Computed values

compound & symmetry & system & theory & remark & result \\
\hline
dehydrated amorphous SiO$_{2}$ surface exposing strained silicon atoms and bearing 1.4 free OH groups per square nanometer & - & C atom (in C4H12NSi; bonded to 3 H and C; one of 2 alike) of reacted SiH2(NEt2)2 (split into C4H12NSi (on O) and C4H10N (on Si)), adsorbed at an areal density of 0.69/nm² & PBEsol ΔSCF on r²SCAN+rVV10 geometries & its lab check passed, but had no case like this; one small patch, and a learned potential made the glass; the surface is metastable, as it has a lower form; other products may be lower & core-level C 1s binding energy (from the vacuum level of the adsorbate-free surface, calibrated to one measured line) 290.47 eV \\
Bi-doped SiGe (F-43m, 8.7×10²⁰ cm⁻³, 3.7% of Si sites substituted) & - & chemically ordered alloy, periodic neutral impurities, r2SCAN lattice of the undoped host, spin-orbit coupling neglected & TASK on r²SCAN geometries & not checked against measurements & Fermi level above the conduction band edge (undoped host with as many electrons in jellium) 0.263 eV \\
amorphous In-Ga-Zn-O (In:Ga:Zn = 5:1:6) & - & O atom (neighbours Zn at 1.91 Å (which has 3 O), Zn at 1.98 Å (4 O), Zn at 1.98 Å (4 O), Zn at 2.07 Å (4 O); 3.52 Å from the defect) at an O vacancy (charge +1; the missing O was bonded to 1 In and 2 Zn; nearest metals Zn at 1.9 Å, Zn at 1.9 Å, In at 2.3 Å, Zn at 2.8 Å and Zn at 3.1 Å) & HSE06 on r²SCAN geometries & not checked against measurements; a learned potential made the glass; it may ionize in a larger cell; this form is never the stable one in HSE06 & isotropic ¹⁷O hyperfine coupling -28.0 MHz; principal ¹⁷O hyperfine value (smallest in size) -21.9 MHz; principal ¹⁷O hyperfine value (middle in size) -22.2 MHz; principal ¹⁷O hyperfine value (largest in size) -39.9 MHz \\
thermal ALD of rhodium on (111)-oriented rhodium by sequential exposure to Rh(C$_{2}$H$_{4}$)$_{2}$(acetylacetonate) and CH$_{3}$OH & - & doses: 10 Pa for 2 s then 100 Pa for 10 s, with 5 s purges, acac: acetylacetonate & a mean-field microkinetic model on r²SCAN+rVV10//rev-vdW-DF2 (worse than guessing on published processes) & this model missed its lab check; the model has no sink for the precursor's carbon, so any that stays limits growth; saturation is unsure, as dense layers rebuild the surface; the slab's lower magnetic state isn't used; no growth of Rh, with solid C favoured; that may be false, as this functional puts deposition too far uphill & net Rh growth per cycle (100 °C) 0.00 atoms/nm²; net Rh growth per cycle (200 °C) 0.00 atoms/nm²; net Rh growth per cycle (300 °C) 0.019 atoms/nm² \\
clean InN(0001) with N adatoms & - & reaction 2 N (adatoms) → N2(g) (desorption of a group V dimer) at two adatoms in neighbouring hollows (bare N and bare N), not counting the cost of moving one adatom there from the 2×2 pattern, 1.30 nm² cell & RPBE//r²SCAN+rVV10 & not checked against measurements & reaction energy (to the separated products) -3.28 eV; reaction energy (to the adsorbed products, before desorption) -3.19 eV; desorption energy of the gaseous product -0.08 eV \\
CNH$_{2}$* → CNH* + H* on N/Ti-terminated TiN(100) & - & - & r²SCAN+rVV10//rev-vdW-DF2 & the same calculation in rev-vdW-DF2 missed its lab check & activation barrier from the adsorbed reactant 0.86 eV \\
(0001) facet of a graphite crystal & - & one impact of a neutral 48 eV Ar atom, incident along the normal, aimed at a point 0.1 Å from the highest C atom, on a line that passes 0.10 Å from C at the top and 1.36 Å from C at the top, slab at 0 K, depths below the host's highest atom, negative above it & r²SCAN molecular dynamics & one trajectory, not a mean & gain in potential energy (at 0.9 fs) -0.03 eV; gain in potential energy (at 5.1 fs) 0.20 eV; gain in potential energy (at 9.4 fs) 2.29 eV; gain in potential energy (at 14 fs) 11.07 eV; gain in potential energy (at 18.3 fs) 21.99 eV; gain in potential energy (at 20.5 fs) 21.96 eV \\
wurtzite AlN with Y on 8.33% of the cation sites & - & (0001) film at -2% biaxial strain, one quasi-random Al44Y4N48 cell, single domain & LDA & not checked against measurements & elastic constant C11 374 GPa; elastic constant C12 168 GPa; elastic constant C13 129 GPa; elastic constant C33 363 GPa; elastic constant C44 92 GPa \\
the reaction CHNH* → CH* + NH* on Ir(111) & - & - & harmonic transition-state theory on optB88-vdW//rev-vdW-DF2 & the same calculation in rev-vdW-DF2 missed its lab check on barriers & log10 of the forward rate constant in s⁻¹ (200 °C) -2.0; log10 of the forward rate constant in s⁻¹ (300 °C) 0.6; log10 of the forward rate constant in s⁻¹ (400 °C) 2.4; log10 of the backward rate constant in s⁻¹ (300 °C, per site at unit coverages) -4.1 \\
diamond cubic Si & No. 227 & interstitial Au atom ($\mathrm{Au_{i}}$), total magnetic moment 0 μB for q = +1 and 1 μB for q = 0 & DD-r²SCAN & one charge is never the lowest (negative U); one vibration describes it poorly; such values missed their lab check & Huang Rhys factor (charge +1, from the geometry of charge 0) 31; effective phonon energy (charge +1, along the +1/0 configuration coordinate) 6 meV; effective phonon energy (charge 0, along the +1/0 configuration coordinate) 8 meV \\
amorphous indium zinc oxide with an atomic In:Zn ratio of 2:1 & - & In atom (neighbours O at 2.14, 2.15, 2.15, 2.15, 2.19 and 2.23 Å; nearest metal Zn at 2.88 Å; 4.49 Å from the defect) at interstitial H (charge 0; as H on metal; nearest metals Zn at 1.7 Å, In at 2.1 Å, Zn at 3.0 Å, Zn at 3.3 Å and In at 3.4 Å) & HSE06 on r²SCAN geometries & a learned potential made the glass; the structure isn't a minimum in HSE06; this form is never the stable one in HSE06 & net s spin on the atom (in its PAW sphere) -0.001 electrons; net p spin on the atom (in its PAW sphere) 0.000 electrons; net d spin on the atom (in its PAW sphere) 0.001 electrons \\
Cu(111) (clean surface) & - & RuO4 adsorbed on a full inhibitor layer of pyridine (bound by pyridine → C5H4N* + ½ H2; 4.7 per nm²), lateral cell area 1.48 nm², under 10 Pa of gas & transition-state theory on optB88-vdW//r²SCAN+rVV10 & not checked against measurements; the inhibitors move aside, over an unknown barrier; with estimated vibrations & log10 of the equilibrium fractional coverage by the intact molecule, ignoring reactions (250 °C) 0.0 \\
amorphous In-Ga-Zn-O (In:Ga:Zn = 5:1:3) & - & O atom (neighbours Ga at 1.86 Å (which has 4 O), Zn at 1.96 Å (4 O), In at 2.22 Å (6 O), In at 2.41 Å (6 O)), quenched, defect-free, sample ID 4, 1 eV broadening applied, energy calibrant: measured ZnO peak & r²SCAN with a full core hole & not checked against measurements; a learned potential made the glass & peak cross-section of the O K-edge absorption (1st of 2 peaks) 1.07 Mb; peak cross-section of the O K-edge absorption (2nd of 2 peaks) 1.10 Mb \\
amorphous gallium zinc oxide with an atomic Ga:Zn ratio of 1:1 & - & Ga atom (bonded to 4 O at 1.80 to 1.90 Å), pristine, quenched model 1 & LAK on r²SCAN geometries & such values missed their lab check; a learned potential made the glass & quadrupole coupling C_Q of ⁷¹Ga 14.4 MHz \\
GaSb & No. 216 & APB on (110), hole concentration 2×10²⁰ cm⁻³ & r²SCAN & - & expansion normal to the fault 0.016 Å \\
gas-phase dissociative electron attachment e⁻ + SiH3(CH2SiMe3) → SiH2(CH2SiMe3) + H⁻ & - & - & B2GP-PLYP-D3(BJ)//ωB97X-D3(BJ) & not checked against measurements & thermochemical threshold energy at 0 K 3.30 eV \\